adsorbed BH<sub>3</sub> on Rh(111) with preadsorbed B at 23.8 atoms/nm², 1.01 nm² cell
functional: rev-vdW-DF2
remark: the surface itself rearranges; the layer rearranges into a lower form than its reference; an adsorbed state may be short-lived; the layer has a lower arrangement that the search missed
shortest bond from adsorbate B to surface B: 1.76 Å
shortest bond from adsorbate H to surface B: 1.32 Å
longest B-H bond length within the adsorbate: 1.34 Å

adsorbed BH<sub>2</sub>F on Mo(110) with preadsorbed B at 23.2 atoms/nm², 1.12 nm² cell
functional: rev-vdW-DF2
remark: a bond is so stretched that an adsorbate may be little more than its pieces
shortest bond from adsorbate B to surface B: 1.77 Å
shortest bond from adsorbate H to surface B: 1.25 Å
B-H bond length within the adsorbate: 1.20 Å
B-F bond length within the adsorbate: 1.35 Å